Calculated properties

La2TaNbO8 in C2 by optB88-vdW -> mean electron mass 2.77 electron masses
Al5P2AsSb2 in Imm2 by GGA-PBEsol -> mean electron mass 0.34 electron masses
β-tellurium monoiodide in C2/m by r²SCAN+D3(BJ) -> mean electron mass 0.32 electron masses
KHI2 in I4/mcm by GGA-PBEsol (remark: doubtful) -> mean electron mass 0.29 electron masses
AsBi3Mg4Rb4 in I4mm by GGA-PBEsol -> mean electron mass 0.07 electron masses
SnPb3HgSe5 in Cm by r²SCAN (remark: doubtful) -> mean electron mass 0.17 electron masses
Ag3AsO3 in R3c by r²SCAN+D4 -> mean electron mass 1.00 electron masses
Cs2BeO2 in C2/m by LDA -> mean electron mass 0.39 electron masses